Calculated properties

* Mg3Cu2Zn2P4 (P-3m1), C substituting for P (3-fold site), 1 in 12: SOGGA DOS near EF (about ±0.4 eV) 0.103 states/eV per atom
* monoclinic SnHf₃Se₈ (P2/m), Sn_Se⁰ (site 2 of 3), 24-atom cell, chemical potentials of the pure elements: MACE-MPA-0+D3(BJ) (machine-learned potential) defect formation enthalpy ΔHf 1.49 eV